Calculated properties

Task: estimate the LDA result for Co3Ag in P-6m2.
Answer: near-Fermi-level density of states (DOS, window half-width ≈ 0.2 eV) 0.969 states/eV per atom, mean Fermi speed 2.857 10⁵ m/s, spin polarisation near the Fermi level -61.31 % and maximum local spin moment 1.527 Bohr magnetons